DFT results

InGaZnO₄ (amorphous, low density, 4.75 g/cm³), O atom (bonded to 1 In, 1 Ga and 2 Zn; to 1 In, 1 Ga and 1 Zn without the defect; 3.55 Å from the defect) at interstitial H (charge -1; as H on metal; nearest metals In at 1.8 Å, Ga at 2.8 Å, In at 3.1 Å, In at 3.1 Å and Zn at 3.2 Å); LAK on r²SCAN geometries (remark: such values missed their lab check; a learned potential made the glass; usually not the lowest form at this charge; the sign means little, as η is near 1); quadrupole coupling C_Q of ¹⁷O 2.92 MHz